According to r²SCAN, Zn-doped InAlP2 (P-4m2, 6.25% of Al sites substituted, 6.8×10²⁰ cm⁻³) (atomically ordered alloy, neutral dopants on a regular lattice, r2SCAN cell of the dopant-free crystal) (remark: not checked against measurements) has a direction-averaged linear strain of the lattice at zero stress of -0.012 %, a c-axis lattice strain upon cell relaxation of 0.131 %, a fractional change in lattice spacing normal to c if the supercell were relaxed of -0.084 %, a linear lattice dilation per unit dopant density of -0.18 Å^3 and a computed shift in band-gap energy when only the dopants' lattice strain is included of -0.008 eV.

According to r²SCAN, heavily doped GaP (F-43m) with 3.12% substitution of Ga by Be ([Be] = 7.7×10²⁰ cm⁻³) (periodically doped with neutral impurities, r2SCAN cell parameters from before doping) (remark: not checked against measurements) has a direction-averaged linear strain of the lattice at zero stress of -0.289 %, a linear lattice dilation per unit dopant density of -3.75 Å^3 and a computed shift in band-gap energy when only the dopants' lattice strain is included of -0.015 eV.

According to r²SCAN, heavily doped GaSb (F-43m) with 3.12% substitution of Sb by Si ([Si] = 5.5×10²⁰ cm⁻³) (periodically repeated neutral impurities, r2SCAN+rVV10 lattice of the pure host) has a direction-averaged linear strain of the lattice at zero stress of -0.300 % and a linear lattice dilation per unit dopant density of -5.46 Å^3.

At the r2SCAN+rVV10 level, 2H-stacked MoSe2 (P63/mmc) in which tungsten substitutes for 4.17% of the molybdenum atoms (impurity density 6.7×10²⁰ cm⁻³) (undoped r2SCAN+rVV10 cell shape and volume, layered bulk with periodically placed neutral dopants) (remark: not checked against measurements) shows a direction-averaged linear strain of the lattice at zero stress of 0.001 %, a c-axis lattice strain upon cell relaxation of 0.007 %, a fractional change in lattice spacing normal to c if the supercell were relaxed of -0.002 %, a linear lattice dilation per unit dopant density of 0.02 Å^3 and a computed shift in band-gap energy when only the dopants' lattice strain is included of 0.000 eV.